Simulation summary

PBE+D3(BJ) run on ordered In₀.₆Al₀.₂Ga₀.₂P₀.₆As₀.₄ (Cm, monoclinic) (remark: doubtful: it includes the strain energy of another functional's geometry) finished: ΔE_mix vs. Cm In₃Ga₂P₃As₂ and Cm In₃Al₂P₃As₂ = -3.547 meV per atom